DFT results

We ran r2SCAN with half a core hole on an O atom (neighbours Zn at 1.93 Å (which has 4 O), Zn at 1.98 Å (5 O), Ga at 2.07 Å (6 O), In at 2.11 Å (6 O)) in a-InGaZnO₄ cooled at a rate of 270 × 10¹² K/s (no defects, quench #1, broadening = 1 eV, energy calibrated to expt. ZnO peak) (remark: such values missed their lab check; a learned potential made the glass) and found that its O K-edge absorption onset at a cross section of 0.25 Mb is 532.26 eV, its intensity-weighted mean energy of the O K-edge absorption (528–548 eV) is 538.82 eV, its O K-edge XAS peak position (1st of 3 peaks) is 534.7 eV, its energy position of oxygen K-edge XANES peak 2 of 3 is 539.1 eV and its E_peak (O K-edge absorption, peak 3 of 3) is 541.3 eV.